Simulation summary

Task: estimate the r2SCAN+rVV10 result for a short-circuited Ir(111)/Hf0.5Zr0.5O2(111)/Ir(111) capacitor with the film in the ferroelectric Pca2_1 phase (6 cation planes thick, ordered alloy, fcc Ir strained to fit the film, abrupt single-domain model, polarization counted from cubic fluorite, with 1/2 O removed and 1/2 N added for each outermost cation at its top interface, polarized toward the top interface, at the interface that the polarization points away from) (remark: not checked against measurements).
Answer: areal density of O(film)–Ir(electrode) contacts 8.8 per nm², min. contact length (film O to electrode Ir) 1.98 Å, mean separation of film O and electrode Ir atoms in contact across the interface 2.18 Å, areal density of Hf(film)–Ir(electrode) contacts 15.5 per nm², min. contact length (film Hf to electrode Ir) 2.98 Å and mean separation of film Hf and electrode Ir atoms in contact across the interface 3.45 Å

Q: What does r2SCAN+rVV10 give for (001)-oriented polar orthorhombic Hf0.5Zr0.5O2 (space group Pca2_1) between short-circuited oxygen-terminated IrO2(100) electrodes (8 cation planes thick, ordered alloy, rutile IrO2 strained to fit the film, abrupt single-domain model, polarization counted from cubic fluorite, with 1/2 O added and 1/2 H added for each outermost cation at its top interface, polarized away from the top interface, at the interface that the polarization points away from) (remark: not checked against measurements; the film reconstructed here)?
A: The areal density of O(film)–Ir(electrode) contacts is 7.6 per nm², the min. contact length (film O to electrode Ir) is 1.95 Å, the mean separation of film O and electrode Ir atoms in contact across the interface is 1.99 Å, the areal density of Hf(film)–O(electrode) contacts is 3.8 per nm², the min. contact length (film Hf to electrode O) is 2.18 Å and the mean separation of film Hf and electrode O atoms in contact across the interface is 2.45 Å.